Computed values

- Sc12HfIn3 (P4/mmm, tetragonal): DFT (r2SCAN) mean Bader charge on scandium atoms 0.87 e, mean Bader charge on hafnium atoms -2.74 e, mean Bader charge on indium atoms -2.38 e
- Ho7FeI12 (R-3, rhombohedral): r2SCAN+rVV10 total magnetic moment without the 4f contribution 1 μB per formula unit, magnetization μ₀M without 4f moments 0.016 T
- In3(PO4)2 (I-43d, cubic): DFT (r2SCAN) electric field gradient Vzz at In -26.1 ×10²¹ V/m², EFG asymmetry (In) 0.53, absolute value of the nuclear quadrupole coupling constant of indium 488 MHz, frequency of the uppermost In NQR line 79.4 MHz, electric field gradient Vzz at P 1.03 ×10²¹ V/m², EFG asymmetry (P) 0.00
- CaYCuSe3 (P21/m, monoclinic): DFT (r2SCAN) electric field gradient Vzz at Ca -1.09 ×10²¹ V/m², EFG asymmetry (Ca) 0.99, absolute value of the nuclear quadrupole coupling constant of calcium 1.08 MHz, frequency of the uppermost Ca NQR line 0.206 MHz, electric field gradient Vzz at Y -0.81 ×10²¹ V/m², EFG asymmetry (Y) 0.16
- PbSnTe2 (R-3m, rhombohedral): GW (G0W0@r2SCAN) computed minimum vertical gap between the valence and conduction bands 0.68 eV, renormalisation factor Z at the valence-band maximum 0.77, CBM quasiparticle weight Z 0.78
- RhPdAs (F-43m): DFT (r2SCAN) mean Bader charge on rhodium atoms -0.08 e, mean Bader charge on palladium atoms -0.08 e, mean Bader charge on arsenic atoms 0.16 e
- Rb2CuAuBr6 (I4/mmm, tetragonal): hybrid DFT (HSE06) computed band gap 0.70 eV
- V2Ru2Ga (Cmcm): DFT (r2SCAN) atomic volume 13.4 Å³/atom
- GdHSe (P-6m2, hexagonal): r2SCAN shifted to the HSE06 gap zero-frequency electronic refractive index 2.76, ε∞ 7.59, real part of the complex refractive index at 589 nm 2.97, long-wavelength Δn 0.039, refractive-index anisotropy at 589 nm 0.026, direct absorption onset at α = 1 μm⁻¹ 2.89 eV
- CaYPdPt (F-43m, cubic): DFT (r2SCAN) enthalpy of formation -0.97 eV per atom
- BaNi(SeO3)2 (Pnma, orthorhombic): r2SCAN+U electric field gradient Vzz at Ba 13.4 ×10²¹ V/m², EFG asymmetry (Ba) 0.17, absolute value of the nuclear quadrupole coupling constant of barium 76.4 MHz, frequency of the uppermost Ba NQR line 38.4 MHz, electric field gradient Vzz at Ni -0.90 ×10²¹ V/m², EFG asymmetry (Ni) 0.47
- CaAg2Ga5 (Immm, orthorhombic): DFT (r2SCAN) PDOS(EF) of calcium 3d orbitals per eV per atom of Ca 0.18, PDOS(EF) of silver 4d orbitals per eV per atom of Ag 0.053, PDOS(EF) of gallium 4s orbitals per eV per atom of Ga 0.056, PDOS(EF) of gallium 4p orbitals per eV per atom of Ga 0.25